{"compound": "the aqueous oxidation of the Ge-Ge bond of Ge(GeH3)3-GeH3 (a cluster model of germanium) by H2O2 with HF", "system": "3 further explicit waters, etchant at 1 mol/L, its parts already together, one-step oxidation", "method": "LC-ωPBE-D3(BJ)/SMD//B3LYP-D4", "remark": "this method missed its lab check", "ΔGRC relative to isolated reactants (T = 25 °C) [kJ mol⁻¹]": 20.0, "ΔG‡ relative to separated reactants for 2 Ge-O bonds forming, Ge-Ge bond breaking, O-O bond breaking and H transfer, 25 °C [kJ mol⁻¹]": 192.1, "ΔG(separated reactants → product complex) at 25 °C [kJ mol⁻¹]": -325.8}
{"compound": "non-crystalline In-Zn oxide of metal composition In:Zn = 1:5", "system": "Zn atom (bonded to 4 O; 1.92 Å from the defect) at an O vacancy (charge +2; the missing O was bonded to 4 Zn; nearest metals Zn at 1.9 Å, Zn at 2.2 Å, Zn at 2.5 Å, Zn at 2.5 Å and Zn at 3.3 Å)", "method": "HSE06 on r2SCAN geometries", "remark": "such values missed their lab check; a learned potential made the glass", "nuclear quadrupole coupling constant C_Q of ⁶⁷Zn [MHz]": -18.1}